DFT results

CaMo2O4 [P-1] (temperature: 300) was studied in r2SCAN, where its c-axis κ_lat at 300 K from first-principles Boltzmann transport (r²SCAN) equals 14.83 W m-1 K-1.

LiTiRhSi [F-43m] (temperature: 300) was studied in r2SCAN, where its c-axis κ_lat at 300 K from first-principles Boltzmann transport (r²SCAN) equals 20.97 W m-1 K-1.

RuBe3AlB [R3m] (temperature: 300, grain: 20) was studied in r2SCAN+rVV10, where its c-axis κ_lat at 300 K from first-principles Boltzmann transport (r²SCAN) equals 32.72 W m-1 K-1.

Within r2SCAN, Li3Zr3TiNi4In3Pb [Cm] (temperature: 300) is found to have a c-axis κ_lat at 300 K from first-principles Boltzmann transport (r²SCAN) of 4.58 W m-1 K-1.

TcAlSi [P4/nmm] (temperature: 300, grain: 20) was studied in r2SCAN, where its c-axis κ_lat at 300 K from first-principles Boltzmann transport (r²SCAN) equals 20.84 W m-1 K-1.

HgCdS2 [P-4m2] (temperature: 300) was studied in r2SCAN+rVV10, where its c-axis κ_lat at 300 K from first-principles Boltzmann transport (r²SCAN) equals 0.70 W m-1 K-1.

Within r2SCAN, La2BeO4 [P21/c] (temperature: 300) is found to have a c-axis κ_lat at 300 K from first-principles Boltzmann transport (r²SCAN) of 1.91 W m-1 K-1.

monoclinic GaAlO3 (temperature: 300) was studied in r2SCAN, where its c-axis κ_lat at 300 K from first-principles Boltzmann transport (r²SCAN) equals 22.62 W m-1 K-1.

LaNdO2Te [I4mm] (temperature: 300) was studied in r2SCAN, where its c-axis κ_lat at 300 K from first-principles Boltzmann transport (r²SCAN) equals 3.75 W m-1 K-1 and its r2SCAN gain in phonon thermal conductivity at 300 K with all elements monoisotopic equals 2.3 %.

Within r2SCAN, AuInGeTe4 [I-4] (temperature: 300) is found to have a c-axis κ_lat at 300 K from first-principles Boltzmann transport (r²SCAN) of 0.78 W m-1 K-1.

CaMg2N2 [P-3m1] (temperature: 300, grain: 20) was studied in r2SCAN, where its c-axis κ_lat at 300 K from first-principles Boltzmann transport (r²SCAN) equals 13.26 W m-1 K-1.

Within r2SCAN, AlGeP [P3m1] (temperature: 300) is found to have a c-axis κ_lat at 300 K from first-principles Boltzmann transport (r²SCAN) of 29.94 W m-1 K-1 and a r2SCAN gain in phonon thermal conductivity at 300 K with all elements monoisotopic of 8.0 %.

Within r2SCAN, MgZn2As2 [P-3m1] (temperature: 300) is found to have a c-axis κ_lat at 300 K from first-principles Boltzmann transport (r²SCAN) of 1.80 W m-1 K-1.

YCo3O6 [C2/m] (temperature: 300) was studied in r2SCAN, where its c-axis κ_lat at 300 K from first-principles Boltzmann transport (r²SCAN) equals 17.85 W m-1 K-1.

Within r2SCAN, ScTa3S6 [R32] (temperature: 300) is found to have a c-axis κ_lat at 300 K from first-principles Boltzmann transport (r²SCAN) of 11.52 W m-1 K-1.

As measured, BeO (beryllia, P63mc) has a thermal conductivity of 260 W/(m K) (298 K). Within r2SCAN+rVV10, zinc-blende BeO (temperature: 300, grain: 20) is found to have a c-axis κ_lat at 300 K from first-principles Boltzmann transport (r²SCAN) of 470.58 W m-1 K-1.

Within r2SCAN+rVV10, KGaSb4 [Pnma] (temperature: 300) is found to have a c-axis κ_lat at 300 K from first-principles Boltzmann transport (r²SCAN) of 0.72 W m-1 K-1.

Within r2SCAN, Cs2BeSnTe4 [C2/c] (temperature: 300) is found to have a c-axis κ_lat at 300 K from first-principles Boltzmann transport (r²SCAN) of 0.21 W m-1 K-1.

Within r2SCAN, Tl2La2GeSiO8 [P21] (temperature: 300) is found to have a c-axis κ_lat at 300 K from first-principles Boltzmann transport (r²SCAN) of 1.48 W m-1 K-1.

BeSiAs2 [P-42c] (temperature: 300) was studied in r2SCAN, where its c-axis κ_lat at 300 K from first-principles Boltzmann transport (r²SCAN) equals 110.52 W m-1 K-1.

Be4TeO7 [P63mc] (temperature: 300) was studied in r2SCAN, where its c-axis κ_lat at 300 K from first-principles Boltzmann transport (r²SCAN) equals 51.05 W m-1 K-1.

Be2SiS4 [I-4] (temperature: 300) was studied in r2SCAN, where its c-axis κ_lat at 300 K from first-principles Boltzmann transport (r²SCAN) equals 31.40 W m-1 K-1.

Within r2SCAN, La3InPo6 [Cmc21] (temperature: 300) is found to have a c-axis κ_lat at 300 K from first-principles Boltzmann transport (r²SCAN) of 0.97 W m-1 K-1.

Se3S [P3121] (temperature: 300) was studied in r2SCAN+rVV10, where its c-axis κ_lat at 300 K from first-principles Boltzmann transport (r²SCAN) equals 3.06 W m-1 K-1.

Within r2SCAN, Th2Ta2ON4S2 [I4/mmm] (temperature: 300) is found to have a c-axis κ_lat at 300 K from first-principles Boltzmann transport (r²SCAN) of 4.23 W m-1 K-1.

Within r2SCAN, RuGaAl [Fdd2] (temperature: 300) is found to have a c-axis κ_lat at 300 K from first-principles Boltzmann transport (r²SCAN) of 9.73 W m-1 K-1 and a r2SCAN gain in phonon thermal conductivity at 300 K with all elements monoisotopic of 2.5 %.

Within r2SCAN, Be2SiO4 [I-42d] (temperature: 300) is found to have a c-axis κ_lat at 300 K from first-principles Boltzmann transport (r²SCAN) of 84.32 W m-1 K-1.

CaAl9Bi2Sb7Te [R3m] (temperature: 300) was studied in r2SCAN, where its c-axis κ_lat at 300 K from first-principles Boltzmann transport (r²SCAN) equals 4.24 W m-1 K-1.

Within r2SCAN, NaCu3TiSe4 [P-43m] (temperature: 300) is found to have a c-axis κ_lat at 300 K from first-principles Boltzmann transport (r²SCAN) of 1.59 W m-1 K-1.

Within r2SCAN, In3S2 [C2/m] (temperature: 300) is found to have a c-axis κ_lat at 300 K from first-principles Boltzmann transport (r²SCAN) of 0.41 W m-1 K-1.

Within r2SCAN+rVV10, As2Te2Se [P21/c] (temperature: 300) is found to have a c-axis κ_lat at 300 K from first-principles Boltzmann transport (r²SCAN) of 1.73 W m-1 K-1.

PbGeS2 [P21/c] (temperature: 300) was studied in r2SCAN+rVV10, where its c-axis κ_lat at 300 K from first-principles Boltzmann transport (r²SCAN) equals 1.76 W m-1 K-1.